scalar-relativistic r2SCAN predicts that an isolated pair of neutral Mg and Pb atoms (lowest electronic state found) has a highest occupied molecular orbital energy at a separation of 0.25 Å of -3.67 eV, a highest occupied molecular orbital energy at a separation of 0.3 Å of -3.67 eV, a highest occupied molecular orbital energy at a separation of 0.35 Å of -6.71 eV, a highest occupied molecular orbital energy at a separation of 0.4 Å of -7.47 eV, a highest occupied molecular orbital energy at a separation of 0.45 Å of -7.16 eV and a highest occupied molecular orbital energy at a separation of 0.5 Å of -6.40 eV.
HSE06-D3(BJ)//r2SCAN+rVV10 predicts that the reaction AsHC(CH3)3* → AsH* + H* + CH2C(CH3)2(g) (β-hydride elimination; the group's β H atom goes to a surface Ge atom that is three or more bonds from its site) at the two atoms of one dimer (Ge-AsHC(CH3)3 and Ge-H) on otherwise unpassivated Si(001)-(2×1) with Ge in the topmost layer (2.36 nm² surface cell) (remark: not checked against measurements) has a net reaction energy to the desorbed, separated products of 1.03 eV.
rev-vdW-DF2 predicts that the transition state for diffusion of B into the ferromagnetic Co(0001) surface (2.1 boron atoms nm⁻², on the path linking the energetically preferred shallow (≤ 2.15 Å) and deeper (2.15–4.3 Å) subsurface positions) has a Δz of B from the topmost clean-surface atoms (positive outward) of -1.92 Å, a nearest B–Co separation of 1.76 Å, a net charge on boron (Bader partitioning) of 0.27 e and a change in the slab's magnetic moment of -2.4 μB.
r2SCAN gives an additional C atom in a-TaN (in one cell, at the most stable site, with nearby atoms Ta 2.15, Ta 2.17, Ta 2.18, Ta 2.20, Ta 2.22, Ta 2.35 Å away) (remark: a learned potential made the glass) a lowest of the three C vibrational frequencies with host atoms fixed of 576 cm^-1, a second-highest of the three vibrational frequencies of C in the frozen host of 650 cm^-1 and a ν_max of the three C modes (host fixed) of 719 cm^-1.
B3LYP-D4/C-PCM gives the first transition state in the aqueous oxidation of the Si-Si bond of Si(SiH3)(CH3)(OH)-SiH3 (a cluster model of silicon with carbon) by H2O2 (3 further explicit waters, etchant at 1 mol/L, multistep oxidation; at this point: Si-O forms and 2 H transfers) an interatomic distance r(Si-Si) for the bond to the departing group of 2.377 Å, an unsigned wavenumber of the imaginary mode of 539 cm^-1, a Si···O distance for the bond being formed of 1.934 Å and an angle θ between the incipient bond and the bond to the leaving group (LG) of 91 degrees.
r2SCAN+rVV10//rev-vdW-DF2 gives breakdown of CH3N(C)CH2 already adsorbed on Al/Co-terminated CoAl(110) into CH3NC* and CH2* (remark: not checked against measurements; the slab's lower magnetic state isn't used) a Δ_rE for separately adsorbed species of -0.55 eV.
a collision-limit estimate on r2SCAN-D4//PBE0-D3(BJ) gives the gas-phase reaction [AlCl2(NEtMe)]2 → 2 AlCl2(NEtMe) (remark: not checked against measurements) a log10 of the upper limit to the high-pressure-limit rate constant (s⁻¹) at 200 °C of -8.5, a log10 of the upper limit to the high-pressure-limit rate constant (s⁻¹) at 300 °C of -3.3 and a log10 of the upper limit to the high-pressure-limit rate constant (s⁻¹) at 400 °C of 0.3.
r2SCAN+rVV10 predicts that the reaction SiMe3Cl → SiMe3* + Cl* (SiMe3Cl = chlorotrimethylsilane) on pristine W(110) (1.13 nm² supercell) (remark: not checked against measurements) has an energy of the adsorbed products relative to the separated reactants, with surface annealing of -2.56 eV.
r2SCAN-D4/SMD//B3LYP-D4 with no outer waters and a literature proton hydration energy gives H⁺ release from aqueous [Ga(C6H6O7)(H2O)4]⁺ with elimination of H2O to form dissolved [Ga(C6H5O7)(H2O)3] (ligand, in any protonation state: citrate) (remark: the same calculation in ωB97M-V/SMD missed its lab check; the method's mean absolute error on like measurements is 4.0 log units) an acid dissociation constant (pKa) at 25 °C of -0.9.
binary-encounter-Bethe (BEB) theory on Hartree-Fock orbitals with an ωB97M-V threshold predicts that gaseous SnHMe (name: hydrido(methyl)tin) (remark: not checked against measurements) has a maximum total EI cross section of 8.24 Å² and an electron impact energy at maximum σ_ion of 56 eV.
r2SCAN-D4/SMD//B3LYP-D4 gives Si–Si bond scission by OH⁻ in water for the silicon model cluster SiHF2–SiH3 (extra explicit waters: 3, etchant: 1 M, mechanism: associative) (remark: this method missed its lab check; no saddle was found, so a constrained structure stands in for it) a relative Gibbs energy of TS1 (Si-O bond forming and H transfer, 25 °C, separated reactants taken as zero) of 32.3 kJ mol⁻¹.
PBEsol ΔSCF on r2SCAN+rVV10 geometries gives a C atom (bonded to H, C and N, and to Ir of the surface) of intact adsorbed pyrrole on Ir(111) surface with a 1/4 ML (2×2) oxygen overlayer in fcc hollow sites (coverage = 0.98/nm2) (remark: not checked against measurements; a bond of the surface opens) a core-level C 1s binding-energy shift (relative to C bonded to H, N and C in gaseous pyrrole, after adding the adsorbate-free surface's work function) of 0.10 eV.
transition-state theory on r2SCAN+rVV10 gives the reaction O-HfCl3* + H2O → O-HfCl2(OH)* + HCl (co-reactant's ligand exchange; following O-H* + HfCl4 → O-HfCl3* + HCl; the grafted Hf is bonded to one O and one OH of the surface) on amorphous HfO2 surface bearing 6.7 OH groups per nm² (1.19 nm² surface cell) (remark: this method missed its lab check on barriers; one patch of a glass that a learned potential made; the barrier may be largely the molecule's release from another site; the products lie above the transition state) a log₁₀ of the rate of crossing the barrier from the gas, per free site, in s⁻¹, at p = 1 Torr and T = 200 °C of 1.6, a log₁₀ of the rate of crossing the barrier from the gas, per free site, in s⁻¹, at p = 1 Torr and T = 300 °C of 1.7, a log₁₀ of the rate of crossing the barrier from the gas, per free site, in s⁻¹, at p = 1 Torr and T = 400 °C of 1.8, a log10 of the rate constant in s⁻¹ from the adsorbed state at 100 °C of 0.3, a log10 of the rate constant in s⁻¹ from the adsorbed state at 200 °C of 2.9 and a log10 of the rate constant in s⁻¹ from the adsorbed state at 300 °C of 4.5.
r2SCAN+rVV10 gives HfO2 (polar orthorhombic Pca2₁) doped with Mn on 6.25% of the cation sublattice and charge-balanced by vacancies on 3.12% of O sites (σ = 0, single SQS configuration, Hf30Mn2O62) (remark: not checked against measurements) a mean optical dielectric constant of 4.70.
rev-vdW-DF2 gives SiCl2 on unpassivated, bare Cu(111) (non-dissociative adsorption, θ = 1.14 nm⁻²) (remark: at best metastable, as a reacted form is lower in r2SCAN+rVV10) a shortest adsorbate–surface Si–Cu distance of 2.29 Å.
r2SCAN-D4//ωB97X-D3(BJ) predicts that the dipolar dissociation (DD) channel e⁻ + NH2Br → Br⁻ + [NH2]⁺ + e⁻ (gas phase) (remark: not checked against measurements) has a thermodynamic threshold energy at 0 K of 9.81 eV.
transition-state theory on r2SCAN+rVV10 predicts that the reaction [C2H3O2]* + RuCpEt(CO)2 → [C2H3O2]Ru(C5H5)Et(CO)* + CO (RuCpEt(CO)2 = dicarbonyl(cyclopentadienyl)(ethyl)ruthenium) at a full inhibitor layer of acetic acid (bound by AcOH → C2H3O2* + ½ H2; 7.6 per nm²) on pristine Ru(0001) (cell footprint 1.57 nm², gas pressure set to 10 Pa) (remark: not checked against measurements; a higher saddle may lie on the way; an unconfirmed saddle; with estimated vibrations) has a log10 of the net rate per site in s⁻¹ at 150 °C, ignoring competing reactions of -33.6, a log10 of the net rate per site in s⁻¹ at 250 °C, ignoring competing reactions of -27.8 and a log10 of the net rate per site in s⁻¹ at 350 °C, ignoring competing reactions of -23.8.
PBE0-D3(BJ)//ωB97X-D3(BJ) gives the product complex of the gas-phase ligand exchange Ru(Me-amd)2(CO)2 + AlH3 → RuH(Me-amd)(CO)2 + AlH2(Me-amd) (singlet; Me-amd: N,N'-dimethylacetamidinate) (remark: not checked against measurements) a ΔH(298 K) relative to separated reactants of -246.9 kJ mol⁻¹.
r2SCAN predicts that a Zn atom (bonded to 4 O; 4.00 Å from the defect) at an O vacancy holding two H (charge +2; as one H on metal and a hydroxyl; the missing O was bonded to 2 In, 1 Ga and 1 Zn; nearest metals In at 2.0 Å, Zn at 2.1 Å, Ga at 2.3 Å, In at 2.8 Å and Zn at 3.2 Å) in InGaZnO4 (amorphous) (remark: such values missed their lab check; a learned potential made the glass; the sign means little, as η is near 1) has a C_Q(⁶⁷Zn) of -17.9 MHz and a η_Q of 0.96.
HSE06-D3(BJ)//r2SCAN+rVV10 gives the reaction O-[C3H9Si]* + Ru(EtCp)2 → O-Ru(EtCp)* + [C3H9Si]EtCp (Ru(EtCp)2 = bis(ethylcyclopentadienyl)ruthenium) at a full inhibitor layer of hexamethyldisilazane (bound by SiMe3(NHSiMe3) + H* → SiC3H9* + SiC3H11N; 2.8 per nm²), less one molecule per cell, on a-SiO2 with an OH site density of 4.1 sites/nm² (1.45 nm² supercell) (remark: not checked against measurements; one patch of a glass that a learned potential made; the slab has a lower form) an energy of the adsorbed products relative to the separated reactants of 2.95 eV.
ωB97M-V/SMD//B3LYP-D4 predicts that the third intermediate in the aqueous cleavage of the Si-O bond of Si(OH)F2-OSiH3 (a cluster model of SiO2) by NH3 (3 further explicit waters, etchant at 1 mol/L, associative path; at this point: adduct) has a Si(central)–O(leaving) Wiberg index of 0.33, a q_IAO(central Si) of 1.90 e, a net atomic charge of the leaving O from IAO population analysis of -0.85 e and a Si-N WBO (newly formed bond) of 0.45.
HSE06 predicts that N(i) in β-Si3N4 (ground-state configuration in each charge state) (remark: not checked against measurements) has a variation in defect formation energy with Fermi level at the top of the valence band, charge state +1, isotropic volume change of -1.5% of 288 meV, a variation in defect formation energy with Fermi level at the top of the valence band, charge state +1, isotropic volume change of +1.5% of -283 meV, a ΔE_form (-2% biaxial strain, (001) plane, q = +1, E_F at VBM) of 838 meV, a ΔE_form (+2% biaxial strain, (001) plane, q = +1, E_F at VBM) of -853 meV, an E_form(ε = -1%) − E_form(ε = 0), uniaxial σ ∥ [100], q = +1, E_F = E_V, lowest-energy orientation of 44 meV and an E_form(ε = +1%) − E_form(ε = 0), uniaxial σ ∥ [100], q = +1, E_F = E_V, lowest-energy orientation of -168 meV.
ωB97M-V//PBE0-D3(BJ) gives the gas-phase reaction SnCl2(NMe2)2 → SnCl(NMe2)2 + Cl a bond-breaking enthalpy at 298 K of 364.5 kJ mol⁻¹, a reaction free energy at 298 K and 1 bar of 320 kJ mol⁻¹, a reaction free energy at 500 K and 1 bar of 288 kJ mol⁻¹ and a reaction free energy at 700 K and 1 bar of 257 kJ mol⁻¹.
r2SCAN predicts that F-43m GaAs containing 6.9×10²⁰ cm⁻³ of S_As defects (3.12% of As sites) (neutral dopants on a regular lattice, r2SCAN cell of the dopant-free crystal, SOC off) (remark: not checked against measurements) has an E_F − E_C (rigid-band approximation, undoped host at the same electron concentration) of 0.747 eV and a rigid-band DOS at E_F of the host at the same n-type carrier concentration of 3.3e+21 per eV per cm³.
r2SCAN predicts that Cl at the Cu(111)/α-Al2O3(0001) coincidence interface with Al-terminated α-Al2O3 (solute on the most open Cu site, one per 0.72 nm², 13:4 cell match, 13.9° rotation, Al2O3 strain -4.2% and -4.2%) (remark: not checked against measurements; an idealized interface, with no sites tried inside the Al2O3; the cell's two interfaces act on each other across the thin layer) has an energy of the segregated solute minus that of the solute on a substitutional site in bulk Cu of -1.40 eV.
r2SCAN with HSE06 band edges gives Ge(Zn) in cubic ZnSe (dopant-favourable growth limit, (Δμ_Ge, Δμ_Zn) = (0, -1.23) eV with respect to the elements) (remark: not checked against measurements) a formation energy at the VBM for charge state +2 of -0.98 eV, a formation energy at the VBM for charge state +1 of -0.04 eV, a formation energy at the VBM for charge state 0 of 1.24 eV and a formation energy with the Fermi level at midgap of 1.17 eV.
r2SCAN + T-matrix and Boltzmann transport predicts that Cr(Al) in wurtzite AlN (1 × 10^20 defects per cm^3, each with charge +1 and 2 unpaired electrons, no phonon scattering by free carriers) (remark: this method missed its lab check on dopants that give free carriers; the defect's scattering is probably a little low; leaves out scattering by the defect's spin or reorientation) has an average defect scattering rate of 2 THz phonons from the force-constant difference alone of 0.089 ns⁻¹, an average defect scattering rate of 3 THz phonons from the force-constant difference alone of 0.44 ns⁻¹, an average defect scattering rate of 4 THz phonons from the force-constant difference alone of 1.4 ns⁻¹, an average defect scattering rate of 6 THz phonons from the force-constant difference alone of 8.6 ns⁻¹, an average defect scattering rate of 8 THz phonons from the force-constant difference alone of 32 ns⁻¹ and an average defect scattering rate of 12 THz phonons from the force-constant difference alone of 26 ns⁻¹.
r2SCAN predicts that diffusion of the O self-interstitial in bulk rock-salt MgO (charge -2) (remark: not checked against measurements; no finite-size charge correction) has a migration barrier E_m of 0.34 eV.
HSE06 on r2SCAN+rVV10 geometries predicts that polar orthorhombic (Pca21) Hf0.5Zr0.5O2 with Ge on 6.25% of the cation sites ((001) film at +2% biaxial strain, one quasi-random Hf15Zr15Ge2O64 cell, uniform polarization reversal through the tetragonal structure) (remark: not checked against measurements; the path passes a structure below both polar states; the tetragonal structure is distorted) has a polarization switching barrier of 7.1 meV per formula unit.
r2SCAN+rVV10 with HSE06 band edges predicts that interstitial F in alpha-SnO [P4/nmm] (remark: an unsure finite-size correction; a lower state may be missing; a charge may not be stable; the carriers probably lie mostly on the host's atoms; this method missed its lab check) has an E(+/−) - E_VBM of 0.18 eV and an E_CBM - E(+/−) of 0.09 eV.
PBEsol predicts that C14 Laves phase Re2Y (structure optimized with r2SCAN) has a ballistic conductance per unit area across the (0001) plane of 0.603 ×10¹⁵ S/m², a ballistic conductance per unit area across the (10-10) plane of 0.504 ×10¹⁵ S/m², a ballistic conductance per unit area across the (11-20) plane of 0.520 ×10¹⁵ S/m² and a ballistic conductance per unit area across the (10-11) plane of 0.569 ×10¹⁵ S/m².
LAK on r2SCAN geometries predicts that an O atom (bonded to 1 In and 2 Ga; 3.31 Å from the defect) at an O vacancy (charge +2; the missing O was bonded to 2 In and 2 Ga; nearest metals Ga at 2.2 Å, In at 2.6 Å, In at 2.7 Å, Ga at 2.7 Å and Ga at 3.4 Å) in amorphous ternary oxide containing indium and gallium in a mole ratio of 2 to 1 (remark: such values missed their lab check; a learned potential made the glass) has a ¹⁷O quadrupolar coupling constant C_Q of 3.88 MHz.